Calculated properties

compound  symmetry  functional  energy relative to the P-62m structure [meV/atom]
TaN  P6₃/mmc  MACE-MPA-0 (machine-learned potential)  33.38